* Sr2RhAl (R3m): PET-OMat-S (machine-learned potential) formation energy -0.45 eV per atom
* Hf2ZrTiN4 (P-6m2): r2SCAN+D3(BJ)-ATM+SOC formation energy -1.88 eV per atom